Formula; Space group; Case; Theory; Remark; Result
ordered Sn0.25Si0.75; P-4m2; -; optB88-vdW; -; volume 24.0 Å³/atom
In1 Sb2 Sc1 Se6; -; freestanding sheet; MS2; -; calculated band gap 0.81 eV
tantalum nitride (TaN); P-62m; -; DFT (PBEsol); -; "elastic constant C33 709.6 GPa; elastic constant C44 207.1 GPa; Poisson's ratio (Hill average) 0.245; longitudinal speed of sound in a polycrystal 6.392 km/s; transverse speed of sound in a polycrystal 3.714 km/s; elastic Debye temperature 549.4 K"
ZrAlB4; Pmmm; -; DFT (PBE); -; density of states within about 0.2 eV of the Fermi level 0.161 states/eV per atom
ordered Sn0.2Si0.8C; R3m; -; PET-OMat-S (machine-learned potential); -; formation energy 0.05 eV/atom
C3 Mo1 Ta1 W1; P3m1; -; MACE-MPA-0 (machine-learned potential); without LO-TO splitting; highest zone-center phonon frequency 577 cm-1
O5 Se2 Y2 Zr2; I4/mmm; at a pressure of 4 GPa; DFT (PBEsol); -; "lattice constant a 3.897 Å; lattice constant c 24.00 Å; density 5.451 g/cm³; mean distance to the nearest neighbour 2.250 Å"
C1 Ge9; Cm; under biaxial strain of -1.5% in the (010) plane; DFT (PBEsol); -; "lattice constant a 12.58 Å; lattice constant b 3.897 Å; lattice constant c 9.330 Å; density 5.548 g/cm³; mean distance to the nearest neighbour 2.264 Å; shortest distance from C to its first shell of neighbours 1.993 Å"